DFT results

r²SCAN+rVV10 gives the band of the symmetric Hf-N stretch of N bonded to two C and Hf (mixed with the rock of CH3 bonded to N; symmetric N-C stretch of CH3 bonded to N; one mode per cell) at the reacting site after the step Zn-O-H* + Hf(NMe2)4 → Zn-O-Hf(NMe2)3* + HNMe2 (earlier: ZnMe2 binds at O-H and loses Me as CH4, then H2O replaces the grafted group's Me with OH, releasing CH4) on α-cristobalite SiO2(101) with 4.9 single silanols per nm² (1.6 nm² cell) (remark: such values missed their lab check in r2SCAN+rVV10; the product may have lower forms) a harmonic wavenumber of 536 cm-1 and a harmonic wavenumber with D in place of H of 474 cm-1. GGA-PBEsol gives the band of the Hf-N stretch of N bonded to two C and Hf (3 modes per cell) at the reacting site after the step O-H* + Hf(NEtMe)4 → O-Hf(NEtMe)3* + HNEtMe on Si(100)-(2×1) with coadsorbed OH and H (one pair per dimer, all OH along one edge of the dimer row) (1.2 nm² per periodic cell) (remark: the product may have lower forms) a harmonic wavenumber (intensity-weighted mean) of 539 cm-1. HSE06 at r²SCAN's lattice predicts that the O–P complex (O_{i}–P_{Ge}) in zinc-blende SiGe (an ordered alloy, charge +1, Cs symmetry, local vibrational mode: the highest of 7, mainly a stretch of Si-O) has a harmonic wavenumber (64-site cell, one k-point) of 1054 cm-1. rev-vdW-DF2 predicts that the band of the antisymmetric C-H stretch of CH3 bonded to Ir (2 modes per cell) at the reacting site after the step SiMe3* → SiMe2* + Me* (earlier: SiMe3(NMe2) dissociates at its bond to NMe2) on bare Ir(111) (1.0 nm² cell) (remark: such values missed their lab check in r2SCAN+rVV10; the product may have lower forms) has a harmonic wavenumber (intensity-weighted mean) of 3010 cm-1. r²SCAN gives the F–C complex (FO–CAl) in corundum (Al2O3) (charge +3, C1 symmetry, local vibrational mode: the 3rd highest of 3, mostly of atoms other than the defect's C and F) (remark: its lab check passed, but had no case like this) a harmonic wavenumber of 1045 cm-1. GGA-PBEsol predicts that the band of the Hf-N stretch of N bonded to two C and Hf (mixed with the skeletal bend at N bonded to two C and Hf; one mode per cell) at the reacting site after the step N-Hf(NH2)(NMe2)2* + NH3 → N-Hf(NH2)2(NMe2)* + HNMe2 (earlier: Hf(NMe2)4 binds at N-H and loses NMe2 as HNMe2, then NH3 replaces the grafted group's NMe2 with NH2, releasing HNMe2) on β-Si3N4(0001) with 6.0 NH2 and 6.0 NH per nm² (1.5 nm² cell) (remark: such values missed their lab check in r2SCAN+rVV10; another conformer than in r2SCAN+rVV10; the product may have lower forms; less sure, as it couples to atoms that were held) has a harmonic wavenumber of 512 cm-1. GGA-PBEsol gives the band of the in-plane vibration of H bonded to three Ru (the lower in wavenumber of 2 such; one mode per cell) at the reacting site after the step OMe* → H2C=O* + H* (earlier: OMe is adsorbed alone) on bare Ru(0001) surface (1.0 nm² per periodic cell) (remark: such values missed their lab check in r2SCAN+rVV10; the product may have lower forms) a harmonic wavenumber of 784 cm-1. rev-vdW-DF2 gives the band of the symmetric Mo-C stretch of C bonded to Co, three Mo and O (mixed with the skeletal bend at C bonded to Co, three Mo and O; one mode per cell) at the reacting site after the step CoCp(CO)2 → Co(C5H5)(CO)* + CO* on bare Mo(110) surface (1.1 nm² per periodic cell) (remark: such values missed their lab check in r2SCAN+rVV10; the product may have lower forms) a harmonic wavenumber of 588 cm-1. GGA-PBEsol gives the band of the umbrella of CH3 bonded to C (one mode per cell) at the reacting site before the step O-H* + O-ZnEt* → (O)2Zn* + C2H6 (earlier: ZnEt2 binds at O-H and loses Et as C2H6) on amorphous InGaZnO4 with 6.9 OH per nm² (1.2 nm² cell) (remark: such values missed their lab check in r2SCAN+rVV10; one small patch, and a learned potential made the glass) a harmonic wavenumber of 1337 cm-1. r²SCAN predicts that the Si–In complex (SiGa–InGa) in beta-Ga2O3 [C2/m] (charge +1, at a 6-fold site of Ga and a 4-fold site of Ga, C1 symmetry, local vibrational mode: the 4th highest of 4, mostly of atoms other than the defect's Si) (remark: its lab check passed, but had no case like this; may lie within the host's longitudinal optical band) has a harmonic wavenumber of 836 cm-1 and a harmonic wavenumber (³⁰Si in place of ²⁸Si at the defect's Si) of 834 cm-1. r²SCAN gives the N–Y complex (N_{i}–Y_{Al}) in wurtzite AlN (charge +3, C1 symmetry, local vibrational mode: the highest of 2, mainly a stretch of N-N) (remark: the structure may be metastable in r2SCAN) a harmonic wavenumber of 1518 cm-1, a harmonic wavenumber (¹⁵N in place of ¹⁴N at the defect's N) of 1491 cm-1 and a harmonic wavenumber (¹⁵N in place of ¹⁴N at an N 1.25 Å from the defect's N) of 1495 cm-1. rev-vdW-DF2 gives the band of the bend of OH bonded to Hf and two La (the higher in wavenumber of 2 such; one mode per cell) at the reacting site after the step O-H* + O-HfCl3* → (O)2HfCl2* + HCl (earlier: HfCl4 binds at O-H and loses Cl as HCl) on hydroxylated hexagonal La2O3(0001), with 10.0 OH per nm² (1.2 nm² cell) (remark: such values missed their lab check in r2SCAN+rVV10; one of several forms of this termination; the product may have lower forms) a harmonic wavenumber of 699 cm-1.